* phosphorus on Si sites in the tetragonal WSi$_2$(110) / N-terminated TiN(111) coincidence interface, energetically preferred site, 0.71 nm² of interface per solute atom, 4:9 surface cells matched at 0.2°, mismatch strain of 1.2% and 0.4% taken up by TiN: r²SCAN (remark: an idealized interface, with no sites tried inside the TiN) shortest P-W distance from the solute 2.41 Å, shortest P-Si distance from the solute 2.52 Å, Bader charge of the P solute -0.83 e, Voronoi volume of the P solute 15.1 Å³